First-principles data

Sr2MgZn (space group Cmmm) | PBEsol | theoretical energy band gap: 0.0 eV
orthorhombic SiO2 (space group C222_1), +1.2% shear strain between [100] and [010] | non-SCC DFTB (tight binding) | strain energy per atom: 0.143 meV/atom | shear stress: 0.277 GPa
monoclinic ScInAl2N4 (space group P2/m) | TASK (remark: doubtful) | harmonic mean of the directional hole effective masses: 0.585 mₑ
orthorhombic TiSn (space group Pnma) | TM | cell volume per atom: 20 A^3/atom
soda niter (NaNO3) | DD-r²SCANH | theoretical energy band gap: 8.4 eV
tetragonal Cd2OTe (space group I-42d) | r²SCAN+D3(BJ) | cell volume per atom: 23 A^3/atom
monoclinic Ba2MgIn3 (space group Cm), at 2 GPa | PBEsol (remark: without LO-TO splitting) | ω_max(Γ): 231 1/cm
cubic ScAgZnAl (space group F-43m) | TM | theoretical energy band gap: 0.0 eV
chalcopyrite CuTlTe2, -0.5% biaxial strain in the (001) plane | rMS-RPBEl | theoretical energy band gap: 0.0 eV; vs experiment: unstrained CuTlTe2 (phase not stated): band gap 0.9 eV
rhombohedral La2PtAu (space group R3m) | LAK | density of states N(E) averaged over approximately EF ± 0.2 eV: 0.717 states/eV per atom | Fermi-surface average of vF: 3.109 10⁵ m/s
monoclinic Bi2OS2 (space group C2/m) | rVV10 | formation energy per atom: -0.8 eV/atom
rhombohedral RbKH2 (space group R3m) | WC (remark: doubtful) | harmonic mean of the directional hole effective masses: 1.053 mₑ